Simulation summary

| Crystal | Space group | Case | Functional | Quadrupole coupling eQVzz/h of ¹¹⁵In [MHz] | Net spin on the atom (in its Voronoi cell) [electrons] |
|---|---|---|---|---|---|
| bixbyite In2O3 | Ia-3 | Ga on In's site next to interstitial O, charge +1, spin 1/2, on the In site with 6 O at a mean 2.19 Å, about C1 symmetry, nucleus: In with 6 O at 2.09 to 2.23 Å, 3.17 Å from the atom with the most spin | r²SCAN on HSE06 geometries | 166 | 0.000 |